First-principles data

Mg₂NaO₁₀V₃ (space group P-1) was studied in HSE, where its electronic permittivity equals 3.32, its refractive index equals 1.82, its birefringence equals 0.104, its reflectance below the gap equals 0.085 and its electronic polarisability equals 20.9 Å³ per formula unit.

Within r²SCAN, Ba₄InO₈Sb (space group Cmmm) (at 600 K) is found to have a lattice thermal conductivity within one 100 nm grain (a) of 1.7 W/(m K), a lattice thermal conductivity within one 100 nm grain (b) of 1.3 W/(m K) and a lattice thermal conductivity within one 100 nm grain (c) of 1.6 W/(m K).